First-principles data

CaF2-type NiSi<sub>2</sub>(111) deposited on rhombohedral InGaZnO<sub>4</sub>(11-20) / r2SCAN+rVV10 (remark: this method failed a lab check: work of separation) / work per unit area to separate the interface into two free surfaces 1.60 J m-2
alpha-quartz SiO2 (P3221) / r²SCAN / net spin moment 0.00 μB per atom